First-principles data

When NbMoN2 in P-3m1 is calculated with PET-MAD-S 1.6 (machine-learned potential) (remark: without LO-TO splitting), the top zone-centre optical mode is 560 1/cm.